DFT results

Compound; System; Functional; Scissile Ru–N bond distance [Å]; Ru–N Mayer BO (bond cleaved in the reaction); Scissile Si–Si bond distance [Å]; Mayer index for the Si–Si bond that undergoes scission; Ru–Si separation for the bond created by the reaction [Å]; Mayer bond order of the Ru–Si bond formed in the reaction
reactant complex of the gas-phase reaction Ru(cyclo[CHCHCHCHN])(EtCp) + Si(OH)3(Si(OH)3) → Ru(Si(OH)3)(EtCp) + Si(OH)3(cyclo[NCHCHCHCH]); "singlet; second reactant: a molecular model of an oxygen vacancy, which is an Si-Si bond; surface modeled: silica"; ωB97X-D3(BJ); 2.18; 0.38; 2.32; 0.88; 4.67; 0.00